First-principles data

Within transition-state theory with Eckart tunneling on PW6B95-D3(BJ)//ωB97X-D3(BJ), the gas-phase oxidative addition Rh(C2H4)2(acac) + H2 → RhH2(C2H4)2(acac) (acac: acetylacetonate) (remark: the same calculation in ωB97M-V missed its lab check on rates; may be far slower at low pressure) is found to have a log10 of the rate constant in cm³ molecule⁻¹ s⁻¹ (100 °C, high-pressure limit) of -23.7, a log10 of the rate constant in cm³ molecule⁻¹ s⁻¹ (200 °C, high-pressure limit) of -21.1, a log10 of the rate constant in cm³ molecule⁻¹ s⁻¹ (300 °C, high-pressure limit) of -19.4 and a log10 of the rate constant in cm³ molecule⁻¹ s⁻¹ (400 °C, high-pressure limit) of -18.2.
the homogeneous gas reaction in which MoOCl3 and SiH2I2 swap ligands to yield MoOCl2I and SiH2ClI was studied in transition-state theory with Eckart tunneling on PBE0-D3(BJ)//ωB97X-D3(BJ) (remark: not checked against measurements), where its log10 of the rate constant in cm³ molecule⁻¹ s⁻¹ (100 °C, high-pressure limit) equals -18.7, its log10 of the rate constant in cm³ molecule⁻¹ s⁻¹ (200 °C, high-pressure limit) equals -18.1, its log10 of the rate constant in cm³ molecule⁻¹ s⁻¹ (300 °C, high-pressure limit) equals -17.8 and its log10 of the rate constant in cm³ molecule⁻¹ s⁻¹ (400 °C, high-pressure limit) equals -17.5.
Within transition-state theory with Eckart tunneling on PBE0-D3(BJ)//ωB97X-D3(BJ), the gas-phase reaction Al(CH3)3 + cyclo[OSiH2OSiH2OSiH2OSiH2] → Al(OSiH2OSiH2OSiH2OSiH2CH3)(CH3)2 (second reactant: a molecular model of a siloxane ring of four Si; surface modeled: silica) (remark: not checked against measurements) is found to have a log10 of the rate constant in cm³ molecule⁻¹ s⁻¹ (100 °C, high-pressure limit) of -19.2, a log10 of the rate constant in cm³ molecule⁻¹ s⁻¹ (200 °C, high-pressure limit) of -18.5, a log10 of the rate constant in cm³ molecule⁻¹ s⁻¹ (300 °C, high-pressure limit) of -18.0 and a log10 of the rate constant in cm³ molecule⁻¹ s⁻¹ (400 °C, high-pressure limit) of -17.6.
the gas-phase reaction Ru(C2H5)Cp(CO) + Si(OH)2(OSiH3)2 → RuH(OSi(OH)(OSiH3)2)(C2H5)Cp(CO) (second reactant: a molecular model of a geminal silanol; surface modeled: silica) was studied in transition-state theory with Eckart tunneling on r²SCAN-D4//ωB97X-D3(BJ) (remark: not checked against measurements), where its log10 of the rate constant in cm³ molecule⁻¹ s⁻¹ (100 °C, high-pressure limit) equals -23.2, its log10 of the rate constant in cm³ molecule⁻¹ s⁻¹ (200 °C, high-pressure limit) equals -22.0, its log10 of the rate constant in cm³ molecule⁻¹ s⁻¹ (300 °C, high-pressure limit) equals -21.1 and its log10 of the rate constant in cm³ molecule⁻¹ s⁻¹ (400 °C, high-pressure limit) equals -20.5.
Within transition-state theory with Eckart tunneling on PW6B95-D3(BJ)//ωB97X-D3(BJ), the gas-phase ligand exchange SiH2Cl2 + AlI3 → SiHCl2I + AlHI2 (remark: not checked against measurements) is found to have a log10 of the rate constant in cm³ molecule⁻¹ s⁻¹ (100 °C, high-pressure limit) of -24.6, a log10 of the rate constant in cm³ molecule⁻¹ s⁻¹ (200 °C, high-pressure limit) of -22.6, a log10 of the rate constant in cm³ molecule⁻¹ s⁻¹ (300 °C, high-pressure limit) of -21.4 and a log10 of the rate constant in cm³ molecule⁻¹ s⁻¹ (400 °C, high-pressure limit) of -20.4.
the homogeneous gas reaction in which MoF5 and Si2H6 swap ligands to yield MoHF4 and SiH3SiH2F was studied in transition-state theory with Eckart tunneling on ωB97M-V//ωB97X-D3(BJ) (ωB97X-V for some structures) (remark: not checked against measurements), where its log10 of the rate constant in cm³ molecule⁻¹ s⁻¹ (100 °C, high-pressure limit) equals -20.8, its log10 of the rate constant in cm³ molecule⁻¹ s⁻¹ (200 °C, high-pressure limit) equals -19.4, its log10 of the rate constant in cm³ molecule⁻¹ s⁻¹ (300 °C, high-pressure limit) equals -18.6 and its log10 of the rate constant in cm³ molecule⁻¹ s⁻¹ (400 °C, high-pressure limit) equals -17.9.
Within transition-state theory with Eckart tunneling on PBE0-D3(BJ)//ωB97X-D3(BJ), the gas-phase addition RuOF4 + H2 → RuH(OH)F4 (remark: not checked against measurements; spin-contaminated; needs a change of spin, so may be far slower; may be far slower at low pressure; a path in another spin may be far faster) is found to have a log10 of the rate constant in cm³ molecule⁻¹ s⁻¹ (100 °C, singlet path, high-pressure limit) of -37.2, a log10 of the rate constant in cm³ molecule⁻¹ s⁻¹ (200 °C, singlet path, high-pressure limit) of -32.1, a log10 of the rate constant in cm³ molecule⁻¹ s⁻¹ (300 °C, singlet path, high-pressure limit) of -28.7 and a log10 of the rate constant in cm³ molecule⁻¹ s⁻¹ (400 °C, singlet path, high-pressure limit) of -26.1.
the gas-phase oxidative addition WCp2 + CH4 → WH(CH3)Cp2 was studied in transition-state theory with Eckart tunneling on PW6B95-D3(BJ)//ωB97X-D3(BJ) (remark: the same calculation in ωB97M-V missed its lab check on rates; needs a change of spin, so may be far slower; may be far slower at low pressure; a path in another spin may be far faster; strong spin-orbit coupling is left out), where its log10 of the rate constant in cm³ molecule⁻¹ s⁻¹ (100 °C, triplet path, high-pressure limit) equals -36.6, its log10 of the rate constant in cm³ molecule⁻¹ s⁻¹ (200 °C, triplet path, high-pressure limit) equals -31.5, its log10 of the rate constant in cm³ molecule⁻¹ s⁻¹ (300 °C, triplet path, high-pressure limit) equals -28.1 and its log10 of the rate constant in cm³ molecule⁻¹ s⁻¹ (400 °C, triplet path, high-pressure limit) equals -25.7.
Within transition-state theory with Eckart tunneling on r²SCAN-D4//ωB97X-D3(BJ), the gas-phase reaction WF6 + Si(OH)(OSiH3)3 → W(OSi(OSiH3)3)F5 + HF (second reactant: a molecular model of a lone silanol; surface modeled: silica) (remark: not checked against measurements) is found to have a log10 of the rate constant in cm³ molecule⁻¹ s⁻¹ (100 °C, high-pressure limit) of -22.8, a log10 of the rate constant in cm³ molecule⁻¹ s⁻¹ (200 °C, high-pressure limit) of -21.4, a log10 of the rate constant in cm³ molecule⁻¹ s⁻¹ (300 °C, high-pressure limit) of -20.5 and a log10 of the rate constant in cm³ molecule⁻¹ s⁻¹ (400 °C, high-pressure limit) of -19.9.
H + RhCl(CO)2 → HCl + Rh(CO)2 (abstraction, gas phase) was studied in transition-state theory with Eckart tunneling on ωB97M-V//ωB97X-D3(BJ) (remark: not checked against measurements; in ωB97M-V at 300 °C it's limited by collisions, so only an upper bound; part of the path wasn't followed, so the barrier may be higher; overstated, as the saddle lies below the reactants), where its log10 of the rate constant in cm³ molecule⁻¹ s⁻¹ (100 °C, high-pressure limit) equals -8.7, its log10 of the rate constant in cm³ molecule⁻¹ s⁻¹ (200 °C, high-pressure limit) equals -8.6, its log10 of the rate constant in cm³ molecule⁻¹ s⁻¹ (300 °C, high-pressure limit) equals -8.6 and its log10 of the rate constant in cm³ molecule⁻¹ s⁻¹ (400 °C, high-pressure limit) equals -8.5.
the gas-phase protolysis MoO2Br2 + HN(CH3)2 → MoO2(N(CH3)2)Br + HBr was studied in transition-state theory with Eckart tunneling on PW6B95-D3(BJ)//ωB97X-D3(BJ) (remark: the same calculation in ωB97M-V missed its lab check on rates), where its log10 of the rate constant in cm³ molecule⁻¹ s⁻¹ (100 °C, high-pressure limit) equals -20.7, its log10 of the rate constant in cm³ molecule⁻¹ s⁻¹ (200 °C, high-pressure limit) equals -19.4, its log10 of the rate constant in cm³ molecule⁻¹ s⁻¹ (300 °C, high-pressure limit) equals -18.5 and its log10 of the rate constant in cm³ molecule⁻¹ s⁻¹ (400 °C, high-pressure limit) equals -17.8.
the gas-phase silylation Ir(MeCp)(chd) + SiH4 → Ir(SiH3)(chd) + MeCpH (MeCpH: 1-methylcyclopentadiene, chd: 1,3-cyclohexadiene) was studied in transition-state theory with Eckart tunneling on ωB97M-V//ωB97X-D3(BJ) (remark: not checked against measurements; in ωB97M-V at 300 °C it's limited by the products' separation, so only an upper bound; part of the path wasn't followed, so the barrier may be higher), where its log10 of the rate constant in cm³ molecule⁻¹ s⁻¹ (100 °C, high-pressure limit) equals -36.4, its log10 of the rate constant in cm³ molecule⁻¹ s⁻¹ (200 °C, high-pressure limit) equals -30.0, its log10 of the rate constant in cm³ molecule⁻¹ s⁻¹ (300 °C, high-pressure limit) equals -25.9 and its log10 of the rate constant in cm³ molecule⁻¹ s⁻¹ (400 °C, high-pressure limit) equals -23.0.
the gas-phase reaction MoO2Br2 + Si(OOH)(OSiH3)3 → MoO(OOSi(OSiH3)3)(OH)Br2 (second reactant: a molecular model of a hydroperoxide; surface modeled: silica) was studied in transition-state theory with Eckart tunneling on PBE0-D3(BJ)//ωB97X-D3(BJ) (remark: not checked against measurements; another of the model's groups binds in the highest saddle, which may lie too low), where its log10 of the rate constant in cm³ molecule⁻¹ s⁻¹ (100 °C, high-pressure limit) equals -24.1, its log10 of the rate constant in cm³ molecule⁻¹ s⁻¹ (200 °C, high-pressure limit) equals -22.7, its log10 of the rate constant in cm³ molecule⁻¹ s⁻¹ (300 °C, high-pressure limit) equals -21.8 and its log10 of the rate constant in cm³ molecule⁻¹ s⁻¹ (400 °C, high-pressure limit) equals -21.1.
Within transition-state theory with Eckart tunneling on PW6B95-D3(BJ)//ωB97X-D3(BJ), the bimolecular gas-phase abstraction step CH3 + MoCl5 → CH3Cl + MoCl4 (remark: not checked against measurements; overstated, as the saddle lies below the reactants) is found to have a log10 of the rate constant in cm³ molecule⁻¹ s⁻¹ (100 °C, high-pressure limit) of -13.5, a log10 of the rate constant in cm³ molecule⁻¹ s⁻¹ (200 °C, high-pressure limit) of -13.6, a log10 of the rate constant in cm³ molecule⁻¹ s⁻¹ (300 °C, high-pressure limit) of -13.7 and a log10 of the rate constant in cm³ molecule⁻¹ s⁻¹ (400 °C, high-pressure limit) of -13.7.
the gas-phase reaction In(CH3)3 + HCOOH → In(HCOO)(CH3)2 + CH4 was studied in transition-state theory with Eckart tunneling on r²SCAN-D4//ωB97X-D3(BJ) (remark: the same calculation in ωB97M-V missed its lab check on rates; overstated, as the saddle lies below the reactants), where its log10 of the rate constant in cm³ molecule⁻¹ s⁻¹ (100 °C, high-pressure limit) equals -9.5, its log10 of the rate constant in cm³ molecule⁻¹ s⁻¹ (200 °C, high-pressure limit) equals -10.2, its log10 of the rate constant in cm³ molecule⁻¹ s⁻¹ (300 °C, high-pressure limit) equals -10.9 and its log10 of the rate constant in cm³ molecule⁻¹ s⁻¹ (400 °C, high-pressure limit) equals -11.4.
Within transition-state theory with Eckart tunneling on ωB97M-V//ωB97X-D3(BJ), the gas-phase reaction Si(CH3)2(N(CH3)2)2 + Si(OH)(CH3)(OSiH3)2 → Si(CH3)(OSiH3)2(OSi(CH3)2(N(CH3)2)) + HN(CH3)2 (second reactant: a molecular model of a silanol beside a methyl; surface modeled: a low-k organosilicate) (remark: not checked against measurements; part of the path wasn't followed, so the barrier may be higher) is found to have a log10 of the rate constant in cm³ molecule⁻¹ s⁻¹ (100 °C, high-pressure limit) of -22.0, a log10 of the rate constant in cm³ molecule⁻¹ s⁻¹ (200 °C, high-pressure limit) of -21.2, a log10 of the rate constant in cm³ molecule⁻¹ s⁻¹ (300 °C, high-pressure limit) of -20.6 and a log10 of the rate constant in cm³ molecule⁻¹ s⁻¹ (400 °C, high-pressure limit) of -20.2.
Within transition-state theory with Eckart tunneling on PBE0-D3(BJ)//ωB97X-D3(BJ), the gas-phase abstraction Ru(chd)(CO)3 + H → Ru(cyclo[CH2CHCHCHCHCH])(CO)3 + H2 (chd: 1,3-cyclohexadiene) (remark: not checked against measurements) is found to have a log10 of the rate constant in cm³ molecule⁻¹ s⁻¹ (100 °C, high-pressure limit) of -10.9, a log10 of the rate constant in cm³ molecule⁻¹ s⁻¹ (200 °C, high-pressure limit) of -10.8, a log10 of the rate constant in cm³ molecule⁻¹ s⁻¹ (300 °C, high-pressure limit) of -10.7 and a log10 of the rate constant in cm³ molecule⁻¹ s⁻¹ (400 °C, high-pressure limit) of -10.6.
Within transition-state theory with Eckart tunneling on ωB97M-V//ωB97X-D3(BJ), the gas-phase reaction Si(CH3)2(N(CH3)2)2 + SiH(OSiH3)3 → Si(CH3)2(N(CH3)2)(Si(OSiH3)3) + HN(CH3)2 (second reactant: a molecular model of a hydride; surface modeled: silica) (remark: not checked against measurements) is found to have a log10 of the rate constant in cm³ molecule⁻¹ s⁻¹ (100 °C, high-pressure limit) of -42.7, a log10 of the rate constant in cm³ molecule⁻¹ s⁻¹ (200 °C, high-pressure limit) of -37.0, a log10 of the rate constant in cm³ molecule⁻¹ s⁻¹ (300 °C, high-pressure limit) of -33.4 and a log10 of the rate constant in cm³ molecule⁻¹ s⁻¹ (400 °C, high-pressure limit) of -30.7.
Within transition-state theory with Eckart tunneling on ωB97M-V//ωB97X-D3(BJ), the gas-phase addition MoOF4 + HCl → Mo(OH)ClF4 (remark: not checked against measurements; may be far slower at low pressure) is found to have a log10 of the rate constant in cm³ molecule⁻¹ s⁻¹ (100 °C, high-pressure limit) of -29.3, a log10 of the rate constant in cm³ molecule⁻¹ s⁻¹ (200 °C, high-pressure limit) of -25.9, a log10 of the rate constant in cm³ molecule⁻¹ s⁻¹ (300 °C, high-pressure limit) of -23.7 and a log10 of the rate constant in cm³ molecule⁻¹ s⁻¹ (400 °C, high-pressure limit) of -22.0.
Within transition-state theory with Eckart tunneling on ωB97M-V//ωB97X-D3(BJ), the homogeneous gas reaction in which AlF3 and Si2H6 swap ligands to yield AlHF2 and SiH3SiH2F (remark: not checked against measurements) is found to have a log10 of the rate constant in cm³ molecule⁻¹ s⁻¹ (100 °C, high-pressure limit) of -18.3, a log10 of the rate constant in cm³ molecule⁻¹ s⁻¹ (200 °C, high-pressure limit) of -17.4, a log10 of the rate constant in cm³ molecule⁻¹ s⁻¹ (300 °C, high-pressure limit) of -16.7 and a log10 of the rate constant in cm³ molecule⁻¹ s⁻¹ (400 °C, high-pressure limit) of -16.2.
the gas-phase reaction Hf(CH3)2Cp2 + SiH3NHSiH3 → Hf(N(SiH3)2)(CH3)Cp2 + CH4 (second reactant: a molecular model of an imide bridge; surface modeled: silicon nitride) was studied in transition-state theory with Eckart tunneling on r²SCAN-D4//ωB97X-D3(BJ) (remark: not checked against measurements), where its log10 of the rate constant in cm³ molecule⁻¹ s⁻¹ (100 °C, high-pressure limit) equals -24.8, its log10 of the rate constant in cm³ molecule⁻¹ s⁻¹ (200 °C, high-pressure limit) equals -23.3, its log10 of the rate constant in cm³ molecule⁻¹ s⁻¹ (300 °C, high-pressure limit) equals -22.3 and its log10 of the rate constant in cm³ molecule⁻¹ s⁻¹ (400 °C, high-pressure limit) equals -21.5.
Within transition-state theory with Eckart tunneling on r²SCAN-D4//ωB97X-D3(BJ), the gas-phase silylation Pt(MeCp)(CH3)3 + Si2H6 → Pt(MeCp)(SiH3)(CH3)2 + SiH3CH3 (remark: not checked against measurements; part of the path wasn't followed, so the barrier may be higher; a far lower saddle may exist) is found to have a log10 of the rate constant in cm³ molecule⁻¹ s⁻¹ (100 °C, high-pressure limit) of -37.1, a log10 of the rate constant in cm³ molecule⁻¹ s⁻¹ (200 °C, high-pressure limit) of -32.7, a log10 of the rate constant in cm³ molecule⁻¹ s⁻¹ (300 °C, high-pressure limit) of -29.8 and a log10 of the rate constant in cm³ molecule⁻¹ s⁻¹ (400 °C, high-pressure limit) of -27.8.
Within transition-state theory with Eckart tunneling on PW6B95-D3(BJ)//ωB97X-D3(BJ), the oxidative addition reaction Rh(CH2CHCH2)(CO)2 + SiH2Cl2 → RhH(CH2CHCH2)(SiHCl2)(CO)2 in the gas phase (remark: the same calculation in ωB97M-V missed its lab check on rates; part of the path wasn't followed, so the barrier may be higher; a lower saddle may exist; overstated, as the saddle lies below the reactants; may be far slower at low pressure) is found to have a log10 of the rate constant in cm³ molecule⁻¹ s⁻¹ (100 °C, high-pressure limit) of -17.4, a log10 of the rate constant in cm³ molecule⁻¹ s⁻¹ (200 °C, high-pressure limit) of -17.0, a log10 of the rate constant in cm³ molecule⁻¹ s⁻¹ (300 °C, high-pressure limit) of -16.8 and a log10 of the rate constant in cm³ molecule⁻¹ s⁻¹ (400 °C, high-pressure limit) of -16.6.
Within transition-state theory with Eckart tunneling on ωB97M-V//ωB97X-D3(BJ), the gas-phase abstraction Ru(EtCp)2 + H → Ru(cyclo[C(CHCH3)CHCHCHCH])(EtCp) + H2 (remark: not checked against measurements) is found to have a log10 of the rate constant in cm³ molecule⁻¹ s⁻¹ (100 °C, high-pressure limit) of -14.1, a log10 of the rate constant in cm³ molecule⁻¹ s⁻¹ (200 °C, high-pressure limit) of -13.4, a log10 of the rate constant in cm³ molecule⁻¹ s⁻¹ (300 °C, high-pressure limit) of -12.9 and a log10 of the rate constant in cm³ molecule⁻¹ s⁻¹ (400 °C, high-pressure limit) of -12.5.
Within transition-state theory with Eckart tunneling on PBE0-D3(BJ)//ωB97X-D3(BJ), the gas-phase reaction Al(CH3CH(CH3)O)(CH3)2 + Si(NH2)4 → Al(NHSi(NH2)3)(CH3)2 + CH3CH(CH3)OH (second reactant: a molecular model of an amino group; surface modeled: silicon nitride) (remark: not checked against measurements; overstated, as the saddle lies below the reactants) is found to have a log10 of the rate constant in cm³ molecule⁻¹ s⁻¹ (100 °C, high-pressure limit) of -10.9, a log10 of the rate constant in cm³ molecule⁻¹ s⁻¹ (200 °C, high-pressure limit) of -12.0, a log10 of the rate constant in cm³ molecule⁻¹ s⁻¹ (300 °C, high-pressure limit) of -12.7 and a log10 of the rate constant in cm³ molecule⁻¹ s⁻¹ (400 °C, high-pressure limit) of -13.2.
the gas-phase reaction HfCp2Cl2 + SiH3OH → Hf(OSiH3)CpCl2 + CpH (second reactant: a molecular model of a lone silanol, in its smallest model; surface modeled: silica) was studied in transition-state theory with Eckart tunneling on r²SCAN-D4//ωB97X-D3(BJ) (remark: not checked against measurements; part of the path wasn't followed, so the barrier may be higher), where its log10 of the rate constant in cm³ molecule⁻¹ s⁻¹ (100 °C, high-pressure limit) equals -20.7, its log10 of the rate constant in cm³ molecule⁻¹ s⁻¹ (200 °C, high-pressure limit) equals -19.6, its log10 of the rate constant in cm³ molecule⁻¹ s⁻¹ (300 °C, high-pressure limit) equals -18.8 and its log10 of the rate constant in cm³ molecule⁻¹ s⁻¹ (400 °C, high-pressure limit) equals -18.3.
Within transition-state theory with Eckart tunneling on PBE0-D3(BJ)//ωB97X-D3(BJ), the bimolecular gas-phase abstraction step OH + In(CH3)3 → H2O + In(CH2)(CH3)2 (remark: in ωB97M-V at 300 °C it's limited by collisions, so only an upper bound; overstated, as the saddle lies below the reactants) is found to have a log10 of the rate constant in cm³ molecule⁻¹ s⁻¹ (100 °C, high-pressure limit) of -9.2, a log10 of the rate constant in cm³ molecule⁻¹ s⁻¹ (200 °C, high-pressure limit) of -9.2, a log10 of the rate constant in cm³ molecule⁻¹ s⁻¹ (300 °C, high-pressure limit) of -9.2 and a log10 of the rate constant in cm³ molecule⁻¹ s⁻¹ (400 °C, high-pressure limit) of -9.2.
the gas-phase reaction MoH2Cp2 + Si(OH)(OSiH3)3 → MoHCp2(OH) + SiH(OSiH3)3 (second reactant: a molecular model of a lone silanol; surface modeled: silica) was studied in transition-state theory with Eckart tunneling on ωB97M-V//ωB97X-D3(BJ) (remark: not checked against measurements), where its log10 of the rate constant in cm³ molecule⁻¹ s⁻¹ (100 °C, high-pressure limit) equals -43.3, its log10 of the rate constant in cm³ molecule⁻¹ s⁻¹ (200 °C, high-pressure limit) equals -37.9, its log10 of the rate constant in cm³ molecule⁻¹ s⁻¹ (300 °C, high-pressure limit) equals -34.2 and its log10 of the rate constant in cm³ molecule⁻¹ s⁻¹ (400 °C, high-pressure limit) equals -31.7.
Within transition-state theory with Eckart tunneling on PW6B95-D3(BJ)//ωB97X-D3(BJ) (ωB97X-V for some structures), the gas-phase reaction MoOCl4 + B(OH)(OSiH3)2 → Mo(OB(OSiH3)2)(OH)Cl4 (second reactant: a molecular model of boron's hydroxyl; surface modeled: silica) (remark: not checked against measurements) is found to have a log10 of the rate constant in cm³ molecule⁻¹ s⁻¹ (100 °C, high-pressure limit) of -31.2, a log10 of the rate constant in cm³ molecule⁻¹ s⁻¹ (200 °C, high-pressure limit) of -28.1, a log10 of the rate constant in cm³ molecule⁻¹ s⁻¹ (300 °C, high-pressure limit) of -26.0 and a log10 of the rate constant in cm³ molecule⁻¹ s⁻¹ (400 °C, high-pressure limit) of -24.5.
Within transition-state theory with Eckart tunneling on PW6B95-D3(BJ)//ωB97X-D3(BJ), the homogeneous gas reaction in which Ir(CH2CHCH2)(CO)3 and BH3 swap ligands to yield IrH(CO)3 and BH2CH2CHCH2 (remark: not checked against measurements; a lower saddle may exist) is found to have a log10 of the rate constant in cm³ molecule⁻¹ s⁻¹ (100 °C, high-pressure limit) of -16.4, a log10 of the rate constant in cm³ molecule⁻¹ s⁻¹ (200 °C, high-pressure limit) of -15.5, a log10 of the rate constant in cm³ molecule⁻¹ s⁻¹ (300 °C, high-pressure limit) of -14.8 and a log10 of the rate constant in cm³ molecule⁻¹ s⁻¹ (400 °C, high-pressure limit) of -14.3.
the gas-phase reaction SiCl3(CH2CH2CH3) + cyclo[NHSiH2NHSiH2] → SiCl2(CH2CH2CH3)(cyclo[NSiH2NHSiH2]) + HCl (second reactant: a molecular model of a silazane ring of two Si; surface modeled: silicon nitride) was studied in transition-state theory with Eckart tunneling on PBE0-D3(BJ)//ωB97X-D3(BJ) (remark: not checked against measurements; a structure keeps a stray imaginary mode; part of the path wasn't followed, so the barrier may be higher), where its log10 of the rate constant in cm³ molecule⁻¹ s⁻¹ (100 °C, high-pressure limit) equals -21.9, its log10 of the rate constant in cm³ molecule⁻¹ s⁻¹ (200 °C, high-pressure limit) equals -20.7, its log10 of the rate constant in cm³ molecule⁻¹ s⁻¹ (300 °C, high-pressure limit) equals -19.9 and its log10 of the rate constant in cm³ molecule⁻¹ s⁻¹ (400 °C, high-pressure limit) equals -19.3.
the bimolecular gas-phase addition step HCHO + MoO2I2 → Mo(HCOO)(OH)I2 was studied in transition-state theory with Eckart tunneling on PW6B95-D3(BJ)//ωB97X-D3(BJ) (remark: not checked against measurements; needs a change of spin, so may be far slower; may be far slower at low pressure; a path in another spin may be far faster), where its log10 of the rate constant in cm³ molecule⁻¹ s⁻¹ (100 °C, singlet path, high-pressure limit) equals -42.1, its log10 of the rate constant in cm³ molecule⁻¹ s⁻¹ (200 °C, singlet path, high-pressure limit) equals -36.9, its log10 of the rate constant in cm³ molecule⁻¹ s⁻¹ (300 °C, singlet path, high-pressure limit) equals -33.3 and its log10 of the rate constant in cm³ molecule⁻¹ s⁻¹ (400 °C, singlet path, high-pressure limit) equals -30.7.